gas-phase reaction MoF5(SMe) → MoF5 + SMe by a collision-limit estimate on PBE0-D3(BJ) (remark: not checked against measurements) -> upper-limit estimate of log10(k∞ / s⁻¹) at T = 200 °C 5.0, upper-limit estimate of log10(k∞ / s⁻¹) at T = 300 °C 7.5, upper-limit estimate of log10(k∞ / s⁻¹) at T = 400 °C 9.2